r2SCAN molecular dynamics run on GaP (space group F-43m), recoiling Ga atom, bonded to 4 P, 144-atom cell at 0 K, kicked along [-1 0.15 0.55], 46° from pointing at a bonded neighbour, on a line that passes 1.1 Å from the P atom 4.4 Å ahead finished: maximum PKA displacement at a recoil energy of 6.91 eV = 2.10 Å, maximum PKA displacement at a recoil energy of 8.29 eV = 2.34 Å, maximum PKA displacement at a recoil energy of 9.95 eV = 2.57 Å, maximum PKA displacement at a recoil energy of 11.9 eV = 2.79 Å, maximum PKA displacement at a recoil energy of 14.3 eV = 3.11 Å, maximum PKA displacement at a recoil energy of 17.2 eV = 3.56 Å
r2SCAN molecular dynamics run on molybdenum disulfide, recoil event initiated on the sulfur sublattice, 2H polytype, bonded to 3 Mo, 150-atom cell at 0 K, r2SCAN+rVV10 lattice, recoil about 3° off [0001] and 47° from a bonded neighbour, impact parameter 0.2 Å to the S atom 3.1 Å ahead finished: maximum PKA displacement at a recoil energy of 6.91 eV = 0.85 Å, maximum PKA displacement at a recoil energy of 11.9 eV = 1.17 Å, maximum PKA displacement at a recoil energy of 17.2 eV = 1.87 Å, maximum PKA displacement at a recoil energy of 20.6 eV = 2.04 Å, maximum PKA displacement at a recoil energy of 24.8 eV = 2.59 Å, maximum PKA displacement at a recoil energy of 29.7 eV = 2.99 Å
r2SCAN molecular dynamics run on aluminum fluoride, recoil event initiated on the fluorine sublattice, α-AlF3, 2 Al neighbours, 176-atom supercell at 0 K, PKA direction [0.86 0.14 -1 0.32], 29° from the closest bond direction, impact parameter 0.9 Å with the Al atom 1.6 Å ahead finished: maximum PKA displacement at a recoil energy of 29.7 eV = 4.66 Å